First-principles data

Q: What does RPBE//r2SCAN+rVV10 give for the reaction O-H* + SiMe3Cl + NH3 → O-SiMe3* + NH3·HCl (first ligand exchange) on silanol-terminated SiO2(101) in the α-cristobalite structure, αOH = 4.9 OH/nm² (single silanols only) (1.63 nm² surface cell) (remark: r2SCAN+rVV10 missed its lab check on barriers; a higher saddle may lie on the way; the saddle covers only a later part of the step)?
A: The activation barrier from the start of the path is 1.41 eV, the transition state energy with respect to the isolated reactants is 0.99 eV and the reverse activation energy from the adsorbed products is 1.28 eV.

Q: What does HSE06-D3(BJ)//r2SCAN+rVV10 with a CCSD(T) cluster correction give for the etch step (*Si)GeHF2 + HF(g) + H2O(g) → *SiH + GeHF3(g) + H2O(g) (HF breaking the last Ge-Si back bond, with H2O as the proton's relay) on Si(111), with one H on each top Si atom (1.15 nm² cell) (remark: r2SCAN+rVV10 missed its lab check on barriers)?
A: The intrinsic activation barrier (referenced to the adsorbed reactants) is 2.19 eV, the barrier height relative to the separated reactants is 1.45 eV and the reverse activation energy relative to the adsorbed products is 1.87 eV.